{"compound": "SeS (001)", "space_group": "P1, No. 1", "system": "half a plane of Se termination above S, S, Se and Se, from the bulk band edges", "method": "r2SCAN+rVV10", "ionisation energy [eV]": 5.3}
{"compound": "CaTiN2 (010)", "space_group": "Pmmn, No. 59", "system": "CaTiN2 termination above CaTiN2, from the bulk band edges", "method": "r²SCAN", "ionisation energy [eV]": 4.0}
{"compound": "ZnP2O6", "space_group": "Cc", "system": "(100) surface, ending in half a plane of O over O and 2 P, from the bulk band edges", "method": "HSE06", "ionisation energy [eV]": 11.6}
{"compound": "MgFeAlO4 (001)", "space_group": "P4_122, No. 91", "system": "half a plane of Mg termination above O, from the bulk band edges", "method": "r2SCAN+U", "ionisation energy [eV]": 5.9}
{"compound": "Al4B6O15 (11-20)", "space_group": "R3, No. 146", "system": "O termination above B, from the bulk band edges", "method": "HSE06", "ionisation energy [eV]": 9.3}
{"compound": "BaPdWO6 (11-22)", "space_group": "P312, No. 149", "system": "half a plane of O termination above O, half a plane of O and BaPdW, from the bulk band edges", "method": "HSE06", "ionisation energy [eV]": 7.6}
{"compound": "In2Si2O7", "space_group": "C2/m", "system": "(001) surface, ending in half a plane of In over 2 O, from the bulk band edges", "method": "r²SCAN", "ionisation energy [eV]": 8.1}
{"compound": "Sr3CaGe2 (010)", "space_group": "Ibam, No. 72", "system": "Sr termination above Ge, from the bulk band edges", "method": "HSE06", "ionisation energy [eV]": 2.4}
{"compound": "C8H4N4O2Pb", "space_group": "C2221", "system": "(111) surface, ending in H over N, from the bulk band edges", "method": "HSE06", "ionisation energy [eV]": 7.2}
{"compound": "Ba2SrIn2O6 (101)", "space_group": "I4/mmm, No. 139", "system": "InO termination above O, from the bulk band edges", "method": "r²SCAN", "ionisation energy [eV]": 4.4}
{"compound": "CoP2O6 (100)", "space_group": "C2/c, No. 15", "system": "O (out of PO) termination above half a plane of Co, O, P (out of PO) and O, from the bulk band edges", "method": "r2SCAN+U", "ionisation energy [eV]": 8.2}
{"compound": "ThNiSn", "space_group": "F-43m", "system": "(111) surface, ending in Sn over Ni, from the bulk band edges", "method": "r²SCAN", "ionisation energy [eV]": 4.6}
{"compound": "CuZn2InSe4", "space_group": "I-42m", "system": "(101) surface, ending in half a plane of Cu over Se, from the bulk band edges", "method": "HSE06", "ionisation energy [eV]": 5.8}
{"compound": "TlCl2 (101)", "space_group": "I4_1/a, No. 88", "system": "TlCl termination above Cl, from the bulk band edges", "method": "r2SCAN+rVV10", "ionisation energy [eV]": 6.9}
{"compound": "InGa7O12 (100)", "space_group": "P-1, No. 2", "system": "O termination above Ga, O and Ga, from the bulk band edges", "method": "r²SCAN", "ionisation energy [eV]": 8.3}
{"compound": "Sn4(C2O4)(PO4)2 (010)", "space_group": "P2_1/c, No. 14", "system": "O (out of CO) termination above Sn, O (out of SnO), O, P, O, Sn (out of SnO), C (out of CO), 4 O, CO, Sn, SnO, O, O, P, P, O, O, SnO, Sn, CO and 4 O, from the bulk band edges", "method": "HSE06", "ionisation energy [eV]": 6.5}
{"compound": "perovskite CuSeO3 (101)", "system": "O termination above 2 Se, 2 O and 2 O, from the bulk band edges", "method": "r²SCAN", "ionisation energy [eV]": 6.7}
{"compound": "ZrP2S7 (100)", "space_group": "Fddd, No. 70", "system": "S termination above S and S, from the bulk band edges", "method": "HSE06", "ionisation energy [eV]": 6.9}
{"compound": "SiO2 (111)", "space_group": "I-43m, No. 217", "system": "half a plane of O termination above O, from the bulk band edges", "expt.": "SiO2 (amorphous): ionisation energy 9.4 eV", "method": "HSE06", "ionisation energy [eV]": 10.3}
{"compound": "Zn2AsPO7 (010)", "space_group": "Cm, No. 8", "system": "Zn termination above O, from the bulk band edges", "method": "r²SCAN", "ionisation energy [eV]": 7.0}
{"compound": "CuCo4GaS8", "space_group": "F-43m", "system": "(110) surface, ending in CuCo2GaS4 over 2 S, from the bulk band edges", "method": "r²SCAN", "ionisation energy [eV]": 5.7}
{"compound": "Nd3UO6Cl3 (11-20)", "space_group": "P6_3/m, No. 176", "system": "Cl termination above Cl, half a plane of Nd, 2 O and Nd, from the bulk band edges", "method": "r²SCAN", "remark": "4f levels left out", "ionisation energy [eV]": 6.1}
{"compound": "Pb2PdBr6 (111)", "space_group": "P2_1/c, No. 14", "system": "Br termination above Br and Br, from the bulk band edges", "method": "r2SCAN+rVV10", "ionisation energy [eV]": 6.6}
{"compound": "Cu2ZnSiSe3S (11-1)", "space_group": "Cm, No. 8", "system": "Se termination above Si, from the bulk band edges", "method": "HSE06", "ionisation energy [eV]": 6.0}
{"compound": "PbZrF6", "space_group": "Cmme", "system": "(110) surface, ending in 2 F over F, from the bulk band edges", "method": "HSE06", "ionisation energy [eV]": 9.3}
{"compound": "SrCa(O2)2 (100)", "space_group": "C2/m, No. 12", "system": "O termination above O and SrCa, from the bulk band edges", "method": "HSE06", "ionisation energy [eV]": 5.5}
{"compound": "Na4UO5", "space_group": "I4/m", "system": "(110) surface, ending in Na over O, from the bulk band edges", "method": "r²SCAN", "ionisation energy [eV]": 4.5}
{"compound": "In2TiO5 (101)", "space_group": "Pnma, No. 62", "system": "TiO2 termination above InO, from the bulk band edges", "method": "HSE06", "ionisation energy [eV]": 7.7}
{"compound": "Cd3ZnSe4 (100)", "space_group": "P-43m, No. 215", "system": "half a plane of Cd termination above 2 Se, from the bulk band edges", "method": "r2SCAN+rVV10", "ionisation energy [eV]": 5.6}
{"compound": "chalcopyrite ZnGeSb2 (001)", "system": "half a plane of Sb termination above ZnGe, from the bulk band edges", "method": "HSE06", "ionisation energy [eV]": 4.8}
{"compound": "Cu3AsS4 (010)", "space_group": "Pmn2_1, No. 31", "system": "CuAsS2 termination above Cu2S2, from the bulk band edges", "method": "r²SCAN", "ionisation energy [eV]": 5.5}
{"compound": "Sn6SiO8", "space_group": "F-43m", "system": "(100) surface, ending in 2 O over Sn, from the bulk band edges", "method": "r²SCAN", "ionisation energy [eV]": 5.3}